We ran transition-state theory with Eckart tunneling on ωB97M-V//ωB97X-D3(BJ) on the gas-phase reaction WO(CH3O)F3 + CH3OH → WO(CH3O)2F2 + HF (remark: this method missed its lab check on rates; overstated, as the saddle lies below the reactants) and found that its common logarithm of the high-pressure limiting rate coefficient in cm³ molecule⁻¹ s⁻¹ at 100 °C is -14.3, its common logarithm of the high-pressure limiting rate coefficient in cm³ molecule⁻¹ s⁻¹ at 200 °C is -14.5, its common logarithm of the high-pressure limiting rate coefficient in cm³ molecule⁻¹ s⁻¹ at 300 °C is -14.5 and its common logarithm of the high-pressure limiting rate coefficient in cm³ molecule⁻¹ s⁻¹ at 400 °C is -14.6.